Computed values

Na3ScF6 (P21/c) by DFT (r2SCAN) -> formation energy -3.5 eV/atom
BiF$_{5}$ (#87) by r2SCAN+D4 -> computed least direct gap 3.11 eV
KIn$_{3}$Br$_{4}$ (#160) by hybrid DFT (HSE06) -> computed band gap 2.0 eV
LaTh2H6 (P-3m1) by r2SCAN+rVV10 -> shear modulus 32 GPa, Young's modulus 85 GPa
Fe$_{2}$BeB$_{2}$ (#127) by DFT-PBEsol -> density 6.23 g/cm³, states at Fermi level 0.39 per eV per atom
CrZn (#221) by DFT-PBE -> net magnetic moment 0.0 μB/atom
GdCu$_{2}$Br$_{5}$ (#87) by r2SCAN+rVV10 -> volume 27 Å³/atom
scheelite-type LuVO4 (I41/a) by r2SCAN+U -> density 7.09 g/cm³, energy above competing phases 19 meV/atom; vs measured: LuVO4 (zircon-type, I41/amd): density = 6.266 g/cm³ (single crystal, 296 K, X-ray density, single-crystal X-ray diffraction)